| crystal | symmetry | system | functional | remark | work function Φ [eV] |
|---|---|---|---|---|---|
| orthorhombic YNbN2(0 1 0) surface | Pnma | t_film = 8.1 Å | DFT-LDA | - | 3.57 |
| La6PtSe5 | C2/m | (010) surface, 12.8 Å film | r²SCAN | - | 2.52 |
| tetragonal Pt2Ag3(1 0 1) surface | I4/mmm | t_film = 8.3 Å | HSE12 | - | 4.61 |
| orthorhombic ScVSb(1 0 0) surface | Pnma | t_film = 10.7 Å | r²SCAN | doubtful | 3.15 |
| trigonal Ba2TiMnSe6(10-10) surface | P-3m1 | t_film = 6.0 Å | HSE | not the ground state | 4.12 |
| tetragonal BaRh2Ge2(1 0 1) surface | I4/mmm | t_film = 3.9 Å | HSE | - | 4.26 |
| tetragonal CaY5Ru4(1 1 0) surface | P4/mmm | t_film = 9.6 Å | HSE | - | 3.29 |
| La3Bi2Se | - | (10-10) film, about 12 Å thick (on the ordered crystal's own axes) | GGA-PBEsol | - | 3.16 |
| Ni5SnSe2 | I4/mmm | sheet, 1 layer | r²SCAN | - | 4.85 |
| La3Zn2Al | P4/mmm | (110) surface, 10.4 Å film | r2SCAN+SOC | - | 2.91 |
| cubic MgZrPd2(1 1 0) surface | Fm-3m | t_film = 4.6 Å | GGA-PBEsol | - | 3.90 |
| tetragonal Ba4CaAg(1 1 0) surface | P4/mmm | t_film = 8.7 Å | HSE | - | 2.33 |